formula	space group	functional	total-energy difference E − E_Pm [meV atom⁻¹]
SnSi₂	I4/mmm, #139	GFN1-xTB (tight binding)	90.41